Computed values

reaction Rh(Cp)* → Rh(cyclo[CCHCHCHCH])* + H* on Rh(111) by harmonic transition-state theory on RPBE//rev-vdW-DF2 => log10 of the forward rate constant in s⁻¹ (200 °C) -1.3, log10 of the forward rate constant in s⁻¹ (300 °C) 1.2, log10 of the forward rate constant in s⁻¹ (400 °C) 2.9, log10 of the backward rate constant in s⁻¹ (300 °C, per site at unit coverages) 6.9
reaction Al(N(CH3)2)2(Me-amd)* → Al(N(CH3)2)(Me-amd)* + N(CH3)2* on Al-terminated RuAl(100), Me-amd: N,N'-dimethylacetamidinate by harmonic transition-state theory on RPBE//rev-vdW-DF2 => log10 of the forward rate constant in s⁻¹ (200 °C) 5.5, log10 of the forward rate constant in s⁻¹ (300 °C) 7.0, log10 of the forward rate constant in s⁻¹ (400 °C) 8.0, log10 of the backward rate constant in s⁻¹ (300 °C, per site at unit coverages) 8.9, log10 of the reaction probability per collision from the gas (300 °C) -12.1
the reaction CH3C(C)CH* → CH3CC* + CH* on Al-terminated Al3Ti(110) by harmonic transition-state theory on r2SCAN+rVV10//rev-vdW-DF2 (remark: the same calculation in rev-vdW-DF2 missed its lab check on barriers) => log10 of the forward rate constant in s⁻¹ (200 °C) -2.4, log10 of the forward rate constant in s⁻¹ (300 °C) 0.2, log10 of the forward rate constant in s⁻¹ (400 °C) 2.1, log10 of the backward rate constant in s⁻¹ (300 °C, per site at unit coverages) 5.3
reaction CH3C* → CH2C* + H* on Si-terminated ZrSi2(021) (axes c < a < b) by harmonic transition-state theory on r2SCAN+rVV10//rev-vdW-DF2 (remark: the same calculation in rev-vdW-DF2 missed its lab check on barriers) => log10 of the forward rate constant in s⁻¹ (200 °C) 3.5, log10 of the forward rate constant in s⁻¹ (300 °C) 5.0, log10 of the forward rate constant in s⁻¹ (400 °C) 6.0, log10 of the backward rate constant in s⁻¹ (300 °C, per site at unit coverages) 6.8
MoBr<sub>3</sub>(ads) → MoBr<sub>2</sub>(ads) + Br(ads) on the Mo(111) surface by harmonic transition-state theory on rev-vdW-DF2 (remark: this method missed its lab check on barriers; the saddle is mainly another motion than the bond's breaking) => log10 of the forward rate constant in s⁻¹ (200 °C) 11.2, log10 of the forward rate constant in s⁻¹ (300 °C) 11.4, log10 of the forward rate constant in s⁻¹ (400 °C) 11.5, log10 of the backward rate constant in s⁻¹ (300 °C, per site at unit coverages) 9.7
Al(CH<sub>3</sub>)* + H* → Al* + CH<sub>4</sub>* on the Ru(0001) surface by harmonic transition-state theory on RPBE//rev-vdW-DF2 => log10 of the forward rate constant in s⁻¹ (200 °C, per site at unit coverages) -6.7, log10 of the forward rate constant in s⁻¹ (300 °C, per site at unit coverages) -3.3, log10 of the forward rate constant in s⁻¹ (400 °C, per site at unit coverages) -0.9, log10 of the backward rate constant in s⁻¹ (300 °C, per site at unit coverages) 2.0
elementary step *PO → *O + *P on the Ni/Si-terminated (111) surface of NiSi by harmonic transition-state theory on optB88-vdW//rev-vdW-DF2 (remark: the same calculation in rev-vdW-DF2 missed its lab check on barriers; no saddle, as the path falls straight to the products) => log10 of the forward rate constant in s⁻¹ (200 °C) 9.8, log10 of the forward rate constant in s⁻¹ (300 °C) 10.4, log10 of the forward rate constant in s⁻¹ (400 °C) 10.7, log10 of the backward rate constant in s⁻¹ (300 °C, per site at unit coverages) 3.7
the reaction AlH(CH3)Br* → AlH(CH3)* + Br* on Al-terminated γ-TiAl(110) by harmonic transition-state theory on rev-vdW-DF2 (remark: this method missed its lab check on barriers) => log10 of the forward rate constant in s⁻¹ (200 °C) 11.1, log10 of the forward rate constant in s⁻¹ (300 °C) 11.4, log10 of the forward rate constant in s⁻¹ (400 °C) 11.6, log10 of the backward rate constant in s⁻¹ (300 °C, per site at unit coverages) 12.0, log10 of the reaction probability per collision from the gas (300 °C) 0.0
the reaction CH4* → CH3* + H* on Ir(111) precovered with 7.8 CH3 per nm², 1.03 nm² cell by harmonic transition-state theory on rev-vdW-DF2 (remark: this method missed its lab check on clean surfaces' barriers; the barrier may be too high, as the path starts above the reactants' lowest state) => log10 of the forward rate constant in s⁻¹ (200 °C) -8.9, log10 of the forward rate constant in s⁻¹ (300 °C) -5.8, log10 of the forward rate constant in s⁻¹ (400 °C) -3.6, log10 of the backward rate constant in s⁻¹ (300 °C, per site at unit coverages) 7.7, log10 of the reaction probability per collision from the gas (300 °C, if the layer doesn't block it) -17.4
CH<sub>3</sub>CH<sub>2</sub>CH<sub>2</sub>(ads) → CH<sub>3</sub>CH<sub>2</sub>CH(ads) + H(ads) on Si-terminated Mo<sub>3</sub>Si(110) by harmonic transition-state theory on RPBE//rev-vdW-DF2 => log10 of the forward rate constant in s⁻¹ (200 °C) 4.1, log10 of the forward rate constant in s⁻¹ (300 °C) 5.7, log10 of the forward rate constant in s⁻¹ (400 °C) 6.8, log10 of the backward rate constant in s⁻¹ (300 °C, per site at unit coverages) 11.7
the reaction IrH(PF3)2* → IrH(PF3)* + PF3* on Al/Ir-terminated IrAl(110) by harmonic transition-state theory on optB88-vdW//rev-vdW-DF2 (remark: the same calculation in rev-vdW-DF2 missed its lab check on barriers; only an estimate, as no saddle converged) => log10 of the forward rate constant in s⁻¹ (200 °C) 2.8, log10 of the forward rate constant in s⁻¹ (300 °C) 4.5, log10 of the forward rate constant in s⁻¹ (400 °C) 5.7, log10 of the backward rate constant in s⁻¹ (300 °C, per site at unit coverages) 0.9
dissociation of adsorbed SiHCl<sub>2</sub> into SiCl<sub>2</sub>* and H* on Si-terminated C54 TiSi<sub>2</sub>(111) by harmonic transition-state theory on RPBE//rev-vdW-DF2 => log10 of the forward rate constant in s⁻¹ (200 °C) 11.2, log10 of the forward rate constant in s⁻¹ (300 °C) 11.6, log10 of the forward rate constant in s⁻¹ (400 °C) 11.8, log10 of the backward rate constant in s⁻¹ (300 °C, per site at unit coverages) 10.6
elementary step C<sub>2</sub>H<sub>6</sub>* → C<sub>2</sub>H<sub>5</sub>* + H* at the Al/Ni-terminated (110) surface of NiAl by harmonic transition-state theory on r2SCAN+rVV10//rev-vdW-DF2 (remark: the same calculation in rev-vdW-DF2 missed its lab check on barriers) => log10 of the forward rate constant in s⁻¹ (200 °C) -0.4, log10 of the forward rate constant in s⁻¹ (300 °C) 1.7, log10 of the forward rate constant in s⁻¹ (400 °C) 3.1, log10 of the backward rate constant in s⁻¹ (300 °C, per site at unit coverages) 7.5, log10 of the reaction probability per collision from the gas (300 °C) -10.5
HCOO(ads) → HCO(ads) + O(ads) on the Cu(111) surface by harmonic transition-state theory on rev-vdW-DF2 (remark: this method missed its lab check on barriers) => log10 of the forward rate constant in s⁻¹ (200 °C) -8.0, log10 of the forward rate constant in s⁻¹ (300 °C) -4.5, log10 of the forward rate constant in s⁻¹ (400 °C) -2.0, log10 of the backward rate constant in s⁻¹ (300 °C, per site at unit coverages) 10.7
SiHCl<sub>2</sub>* dissociation to SiCl<sub>2</sub>* + H* over the Ru/Si-terminated CsCl-type RuSi(110) slab by harmonic transition-state theory on r2SCAN+rVV10//rev-vdW-DF2 (remark: the same calculation in rev-vdW-DF2 missed its lab check on barriers) => log10 of the forward rate constant in s⁻¹ (200 °C) 8.3, log10 of the forward rate constant in s⁻¹ (300 °C) 9.2, log10 of the forward rate constant in s⁻¹ (400 °C) 9.9, log10 of the backward rate constant in s⁻¹ (300 °C, per site at unit coverages) 10.3
formation of CO* and H* from COH* on the Mo/N-terminated β-Mo<sub>2</sub>N(001) slab by harmonic transition-state theory on r2SCAN+rVV10//rev-vdW-DF2 (remark: the same calculation in rev-vdW-DF2 missed its lab check on barriers) => log10 of the forward rate constant in s⁻¹ (200 °C) 4.0, log10 of the forward rate constant in s⁻¹ (300 °C) 5.6, log10 of the forward rate constant in s⁻¹ (400 °C) 6.8, log10 of the backward rate constant in s⁻¹ (300 °C, per site at unit coverages) -2.4
SiHCl(ads) → SiH(ads) + Cl(ads) on the Ni(111) surface by harmonic transition-state theory on RPBE//rev-vdW-DF2 => log10 of the forward rate constant in s⁻¹ (200 °C) 10.2, log10 of the forward rate constant in s⁻¹ (300 °C) 10.6, log10 of the forward rate constant in s⁻¹ (400 °C) 10.8, log10 of the backward rate constant in s⁻¹ (300 °C, per site at unit coverages) 8.6
reaction cyclo[CH(SiH)CHCHCHCH]* → cyclo[CH(Si)CHCHCHCH]* + H* on Si-terminated hexagonal MoSi2(10-11) by harmonic transition-state theory on rev-vdW-DF2 (remark: this method missed its lab check on barriers) => log10 of the forward rate constant in s⁻¹ (200 °C) 11.7, log10 of the forward rate constant in s⁻¹ (300 °C) 11.9, log10 of the forward rate constant in s⁻¹ (400 °C) 12.1, log10 of the backward rate constant in s⁻¹ (300 °C, per site at unit coverages) 7.4
the reaction CH2CCH* → CH2C* + CH* on Al-terminated θ-CuAl2(001) by harmonic transition-state theory on RPBE//rev-vdW-DF2 => log10 of the forward rate constant in s⁻¹ (200 °C) -4.0, log10 of the forward rate constant in s⁻¹ (300 °C) -0.8, log10 of the forward rate constant in s⁻¹ (400 °C) 1.4, log10 of the backward rate constant in s⁻¹ (300 °C, per site at unit coverages) -1.1
surface step AlH(CH<sub>3</sub>)<sub>2</sub>Cl* + CoCl* → AlH(CH<sub>3</sub>)Cl* + Co(CH<sub>3</sub>)Cl* on the Al/Co-terminated (110) face of CoAl by harmonic transition-state theory on r2SCAN+rVV10//rev-vdW-DF2 (remark: the same calculation in rev-vdW-DF2 missed its lab check on barriers; the energy of spin polarization is rev-vdW-DF2's; the program warned about an electronic state; a lower minimum lies just before the saddle; only an estimate, as no saddle converged; the slab's lower magnetic state isn't used; further bonds break past the saddle) => log10 of the forward rate constant in s⁻¹ (200 °C, per site at unit coverages) 6.7, log10 of the forward rate constant in s⁻¹ (300 °C, per site at unit coverages) 7.5, log10 of the forward rate constant in s⁻¹ (400 °C, per site at unit coverages) 8.1
reaction CH<sub>3</sub>CH(CH)NC(CH<sub>3</sub>)NCH(CH<sub>3</sub>)CH<sub>3</sub>* + O* → CH<sub>3</sub>CH(CH)NC(CH<sub>3</sub>)NCH(CH<sub>2</sub>)CH<sub>3</sub>* + OH* on the Co(0001) surface by harmonic transition-state theory on optB88-vdW//rev-vdW-DF2 (remark: the same calculation in rev-vdW-DF2 missed its lab check on barriers) => log10 of the forward rate constant in s⁻¹ (200 °C, per site at unit coverages) -1.2, log10 of the forward rate constant in s⁻¹ (300 °C, per site at unit coverages) 1.2, log10 of the forward rate constant in s⁻¹ (400 °C, per site at unit coverages) 2.9, log10 of the backward rate constant in s⁻¹ (300 °C, per site at unit coverages) 4.7
the reaction Ti(NH3)CpCl3* → TiCpCl3* + NH3* on N/Ti-terminated TiN(100) by harmonic transition-state theory on r2SCAN+rVV10//rev-vdW-DF2 (remark: the same calculation in rev-vdW-DF2 missed its lab check on barriers) => log10 of the forward rate constant in s⁻¹ (200 °C) 10.3, log10 of the forward rate constant in s⁻¹ (300 °C) 10.8, log10 of the forward rate constant in s⁻¹ (400 °C) 11.1, log10 of the backward rate constant in s⁻¹ (300 °C, per site at unit coverages) 10.0
elementary step SiH<sub>3</sub>Cl* → SiH<sub>3</sub>* + Cl* at the Co/Si-terminated (100) surface of CoSi by harmonic transition-state theory on r2SCAN+rVV10//rev-vdW-DF2 (remark: the same calculation in rev-vdW-DF2 missed its lab check on barriers; it probably has a faster way to split; the slab's lower magnetic state isn't used) => log10 of the forward rate constant in s⁻¹ (200 °C) 8.2, log10 of the forward rate constant in s⁻¹ (300 °C) 9.1, log10 of the forward rate constant in s⁻¹ (400 °C) 9.6, log10 of the backward rate constant in s⁻¹ (300 °C, per site at unit coverages) 7.5, log10 of the reaction probability per collision from the gas (300 °C) 0.0